First-principles data

According to r²SCAN molecular dynamics, one impact of a neutral 25 eV Ar atom on bare TiN(100) (incident along the normal, on a line that passes 1.08 Å from N at the top and 1.12 Å from Ti 0.2 Å below the top, slab at 0 K, depths below the host's highest atom, negative above it) (remark: one trajectory, not a mean) has an instantaneous depth of the bombarding particle 38.5 fs into the trajectory of -0.71 Å, an instantaneous depth of the bombarding particle 65.5 fs into the trajectory of -0.95 Å, an instantaneous depth of the bombarding particle 88 fs into the trajectory of -1.57 Å, an instantaneous depth of the bombarding particle 107.6 fs into the trajectory of -2.20 Å, an instantaneous depth of the bombarding particle 140.7 fs into the trajectory of -3.37 Å and an instantaneous depth of the bombarding particle 158.7 fs into the trajectory of -4.04 Å. At the rev-vdW-DF2 level, Rh(CH2CHCH2)(CO)2 on CH2CHCH2-precovered Rh(211) (1.9 CH2CHCH2/nm²) (1.07 nm² cell) (remark: the layer rearranges into a higher form than its reference, and a lower one may exist) shows a net Bader charge of the adsorbate of -0.44 e, a work function change upon adsorption, ΔΦ of 0.51 eV and a highest adsorbate normal-mode frequency (harmonic approximation) of 3040 cm⁻¹. At the r2SCAN level, an H atom (of a hydroxyl; nearest O at 0.993 and 1.73 Å; its O has Zn at 2.04 Å (which has 5 O), Zn at 2.15 Å (3 O), In at 2.51 Å (6 O)) at interstitial H (charge -1; as a hydroxyl; nearest metals Zn at 2.2 Å, Zn at 2.4 Å, Zn at 2.5 Å, In at 3.0 Å and In at 3.1 Å) in amorphous In-Ga-Zn oxide (In:Ga:Zn = 3:2:1) (remark: such values missed their lab check, which had only other elements; a learned potential made the glass; the structure isn't a minimum in HSE06; it may ionize in a larger cell; metals trap two of the electrons, and in HSE06 such forms are almost never as stable as charge +1) shows a ²H quadrupolar coupling constant (C_Q) of 0.216 MHz and a η (EFG) of 0.08. At the r2SCAN level, substitutional vanadium on an titanium site in a-Ti47N33O20 (mean over sites) (remark: a learned potential made the glass) shows a net Bader charge of V of 1.42 e, an atomic volume of V from Bader analysis of 9.3 Å3, a local moment on the V atom of 0.9 Bohr magnetons and a shortest interatomic distance from V of 1.99 Å. At the B3LYP-D4/C-PCM level, the third transition state in the aqueous cleavage of the Si-Ge bond of Si(GeH3)(OH)F-GeH3 (a cluster model of SiGe) by HF2⁻ (3 further explicit waters, etchant at 1 mol/L, associative path; at this point: H transfer) shows a Si–Ge(leaving group) distance of 4.153 Å and an abs(ν_imag) of 1102 cm⁻¹. At the r²SCAN+rVV10 on rescaled rev-vdW-DF2 geometries level, subsurface Cl_i in CuAl2(001) (θ phase, Al termination) (1.4 Cl atoms/nm², most stable site 2.15 to 5 Å deep) (remark: the same calculation in rev-vdW-DF2 missed its lab check on pure metals; metastable, as a structure with a displaced host atom lies lower) shows a Cl absorption energy relative to gas-phase HCl − ½ H2 (negative = exothermic) of 2.70 eV and a ΔE relative to on-surface Cl of 4.30 eV. According to HSE06 ΔSCF on HSE06+D3(BJ) geometries, an O atom (bonded to 3 Hf at 2.02 to 2.07 Å; 5.0 Å from the defect's centre; 4.8 Å into the amorphous HfO2 from the other interface) at an O vacancy (charge 0; 4.2 Å into the amorphous HfO2 from the interface) in a stack of amorphous HfO2 on monolayer WS2 (remark: atoms' shifts narrowly missed their lab check; one small model of the interface) has an O 1s core-electron binding energy shift (ΔCEBE), zeroed at the interior average of the amorphous HfO2 film without the defect of 0.28 eV. According to transition-state theory on rev-vdW-DF2//r²SCAN+rVV10, the reaction Si3H8(g) + H* → SiH3* + Si2H6(g) (exchange with a surface group; the two bonds swap partners) at a surface Sn atom next to Ge on H-covered Ge(001)-2×1 (2.56 nm² cell) (remark: not checked against measurements) has a log10 of the reaction rate per free site in s⁻¹ from the gas at 1 Torr and 300 °C of -10.2, a log10 of the reaction rate per free site in s⁻¹ from the gas at 1 Torr and 400 °C of -8.4, a log10 of the reaction rate per free site in s⁻¹ from the gas at 1 Torr and 500 °C of -7.1, a log k (base 10, s⁻¹) referenced to the adsorbed state, T = 300 °C of -1.2, a log k (base 10, s⁻¹) referenced to the adsorbed state, T = 400 °C of 0.9 and a log k (base 10, s⁻¹) referenced to the adsorbed state, T = 500 °C of 2.5. At the harmonic transition-state theory on RPBE//rev-vdW-DF2 level, the reaction Ru(CH2CHCHCH2)(PhEt)* → Ru(CH2CHCHCH)(PhEt)* + H* on Ru(0001) precovered with 5.0 O per nm² (1.59 nm² cell, PhEt: ethylbenzene) (remark: a pose with a barely broken bond is lower; an adsorbed state may be short-lived; may be too fast, as any rise to the separated fragments isn't counted; the reactant is unbound in this method, so this means little) shows a log10(kf/s⁻¹) at 200 °C of 8.1, a log10(kf/s⁻¹) at 300 °C of 9.0 and a log10(kf/s⁻¹) at 400 °C of 9.7. At the DD-r²SCAN level, a vacancy on the arsenic sublattice adjacent to a hydrogen interstitial in zinc-blende gallium(III) arsenide (space group F-43m) (net spin 1 μB at charge +1 and 0 μB at charge 0) (remark: one charge is never the lowest (negative U); from an extrapolated curve; such values missed their lab check) shows a relaxation energy in charge state +1, from the equilibrium geometry of charge state 0 of 0.68 eV. At the ωB97X-D3(BJ) level, the TS of the protolysis W(OH)3Br2(g) + H2O(g) → W(OH)4Br(g) + HBr(g) (doublet path, step 2 of 2) shows a distance between the W and Br atoms whose bond is broken in the reaction of 3.96 Å, a Mayer bond index of the W-Br bond that the reaction cleaves of 0.05, a distance between the H and O atoms whose bond is broken in the reaction of 1.37 Å, a Mayer bond index of the H-O bond that the reaction cleaves of 0.26, a W–O separation for the bond created by the reaction of 2.02 Å and a W-O Mayer bond order (bond formed by the reaction) of 0.74. According to r²SCAN on r²SCAN+rVV10 geometries, an O atom (bonded to H and C; donating an H bond to O) of intact adsorbed acetic acid on surface-hydroxylated m-HfO2(001) (7.6 OH_br/nm²) (coverage 0.95 per nm²) (remark: at best metastable, as a reacted form is lower) has a ground-state Bader charge of O of -1.23 e, a Bader charge of O with the core hole (hole charge included) of -0.71 e and a gain in QTAIM electron population of the adsorbate due to the core hole (exaggerates the charge transfer) of 0.16. At the r²SCAN+rVV10 on rev-vdW-DF2 geometries level, an ordered monolayer of the alkyne C20H38 (R-C≡CH → RCC* + ½ H2, R = octadecyl) on clean Ni(111) (remark: not checked against measurements; a small difference, which magnifies errors) shows a differential reaction energy per molecule from 3.85 to 4.81 molecules/nm² (negative = favorable) of -3.4 eV and a differential reaction energy per molecule from 4.81 to 5.50 molecules/nm² (negative = favorable) of -3.8 eV. According to r²SCAN+rVV10, a surface O atom (bonded to H and Ti, and to Al of the adsorbate; donating an H bond to O; level with the adsorbate-free surface's top heavy atom) beside intact adsorbed AlCl3 on hydroxylated anatase TiO2(001) surface (4.7 terminal OH/nm²) (coverage 0.78 per nm²) (remark: the real surface's full reconstruction is left out) has an O–H bond length of 1.04 Å, an O–Ti bond length of 1.90 Å, an O–Al bond length to the adsorbate of 1.81 Å and a H-bond distance between its own H and the accepting O atom of 1.43 Å. At the DD-RSH-CAM level, zirconium incorporated on the indium sublattice in InAl3As4 (space group P-43m) (an ordered alloy) (remark: a lower state may be missing; a charge may not be stable; a further charge may be stable; this method missed its lab check) shows a lowest thermodynamically stable charge state of -1 e. According to r2SCAN, tetragonal MoSi2(110)/β-Si3N4(0001) coincidence interface with S substituting for Mo (one solute atom per 0.53 nm², matched at 3:1 surface cells, rotated by 29.9°, Si3N4 strained by 3.1% and 2.8%) (remark: this method missed its lab check; an idealized interface, with no sites tried inside the Si3N4; the fracture surfaces are metastable; includes a transfer of charge that parted faces wouldn't have) has a solute-induced change in the work of separation per solute atom in the Rice-Wang model, solute on the Si3N4 side after fracture (negative = embrittling) of 0.53 eV and a segregation-induced change in W_sep per unit area (solute staying on the Si3N4 fracture surface) of 0.16 J/m^2.